With DFT-PBEsol, we obtain for a rhombohedral AuSn2Sb(10-10) slab [R-3m, #166] (4.8 Å film) a work function of 4.17 eV.
Calculations on a tetragonal CsRbH2Cl4(100) slab [I422, #97] (3.6 Å film) with HISS+SOC yield an electron affinity of 1.32 eV.
With DFT-r2SCAN, we obtain for a rhombohedral Pb4SnSe4Te(11-20) slab [R-3m, #166] (6.5 Å film) an electron affinity of 4.03 eV.
With DFT-PBEsol, we obtain for the (100) surface of PtAu [Cmmm] (6.9 Å film) a work function of 5.02 eV.
Calculations on a sheet of Bi2Te3 with r2SCAN+D3(BJ) yield an ionization potential of 5.48 eV.
Calculations on tetragonal Al2TeS [P4/mmm, #123] with MS2 yield a density of states within about 0.4 eV of the Fermi level of 0.331 states/eV per atom.
Calculations on a sheet of TaNi2Te3 [P21/m] (1 layer) with r2SCAN+rVV10 yield a work function of 4.67 eV.
With SCAN+rVV10, we obtain for a two-dimensional structure of monoclinic NbSnS2Se2 [C2/m, #12] (1 layer) a formation energy of -0.62 eV per atom.